Computed values

When CdGeN2 (I-42d) is calculated with DFT-HSE06, the computed lowest direct band-gap energy E_dir is 2.042 eV.